{"compound": "intermetallic Hf3NbFe8", "space_group": "P3m1", "system": "+0.8% [0001] uniaxial strain", "method": "LAK", "density of states within about 0.4 eV of the Fermi energy [states/eV per atom]": 0.518, "spin polarization around the Fermi energy [%]": 17.94, "largest atomic spin magnetic moment [μ_B]": 2.649}
{"compound": "Ru2RhCo", "space_group": "Pmm2", "system": "+2% biaxial strain in the (001) plane", "method": "DFT-PBEsol", "density of states within about 0.4 eV of the Fermi energy [states/eV per atom]": 1.228, "largest atomic spin magnetic moment [μ_B]": 1.229, "average in-plane stress (tensile positive) [GPa]": 11.09}
{"compound": "TiMo3S4Se4", "space_group": "Pm", "method": "GFN1-xTB (tight binding)", "remark": "doubtful: it relaxed to a cell whose proportions differ from the given one's by over 8%", "density of states within about 0.4 eV of the Fermi energy [states/eV per atom]": 0.404}
{"compound": "Pt7Si4", "space_group": "Imm2", "system": "at 8 GPa", "method": "optB88-vdW", "density of states within about 0.4 eV of the Fermi energy [states/eV per atom]": 0.326}
{"compound": "CrNbN2 (chromium niobium nitride)", "space_group": "P4/mmm", "system": "(001)-layered antiferromagnetic order", "method": "DFT-PBEsol", "density of states within about 0.4 eV of the Fermi energy [states/eV per atom]": 0.531, "largest atomic spin magnetic moment [μ_B]": 2.246, "ΔE vs. ferromagnetic start [meV per Cr atom]": 81.91}
{"compound": "Fe9PtPd2", "space_group": "P4/mmm", "method": "DFT-PBEsol", "density of states within about 0.4 eV of the Fermi energy [states/eV per atom]": 1.153, "spin polarization around the Fermi energy [%]": -45.16, "largest atomic spin magnetic moment [μ_B]": 2.670}
{"compound": "CdTe5", "space_group": "Pmna", "system": "+1% uniaxial strain along [010], other dimensions held", "method": "PBEsol+D3(BJ)", "density of states within about 0.4 eV of the Fermi energy [states/eV per atom]": 0.512}
{"compound": "PdCo", "space_group": "R-3m", "method": "DFT-PBEsol", "remark": "not the ground state", "density of states within about 0.4 eV of the Fermi energy [states/eV per atom]": 1.558, "largest atomic spin magnetic moment [μ_B]": 1.833, "experimental value": "PdCo (phase not stated): ordered moment = 1.97 μB (for Co, neutron diffraction)"}
{"compound": "W2MoN3 (tungsten molybdenum nitride)", "space_group": "P3m1", "method": "PW91", "density of states within about 0.4 eV of the Fermi energy [states/eV per atom]": 0.686}
{"compound": "Pt5S7Se3", "space_group": "P3m1", "system": "P3m1 order with 20% unlike pairs", "method": "DFT (LDA)", "density of states within about 0.4 eV of the Fermi energy [states/eV per atom]": 0.190}
{"compound": "NbMo3Se8 (niobium molybdenum selenide)", "space_group": "Pmm2", "system": "+3% strain along the [001] axis, no transverse cell relaxation", "method": "r2SCAN+D3(BJ)", "density of states within about 0.4 eV of the Fermi energy [states/eV per atom]": 0.252, "strain energy [meV per atom]": 9.365, "uniaxial stress (tension positive) [GPa]": 4.868}
{"compound": "SbB5N6", "space_group": "P-6m2", "method": "DFT (LDA)", "density of states within about 0.4 eV of the Fermi energy [states/eV per atom]": 0.155}
{"compound": "Li3Ni3AgO8 (lithium nickel silver oxide)", "space_group": "R-3m", "system": "under 15 GPa", "method": "RPBE", "density of states within about 0.4 eV of the Fermi energy [states/eV per atom]": 0.500, "spin polarization around the Fermi energy [%]": 54.28, "largest atomic spin magnetic moment [μ_B]": 0.614}
{"compound": "W2CO", "space_group": "Cc", "system": "under 2 GPa", "method": "DFT-PBE", "density of states within about 0.4 eV of the Fermi energy [states/eV per atom]": 0.416}
{"compound": "HgSTe4", "space_group": "Pmmn", "method": "DFT-PBEsol", "remark": "doubtful", "density of states within about 0.4 eV of the Fermi energy [states/eV per atom]": 0.637}
{"compound": "Re4S3Se3Te2", "space_group": "Pm", "method": "DFT (LDA)", "density of states within about 0.4 eV of the Fermi energy [states/eV per atom]": 0.303}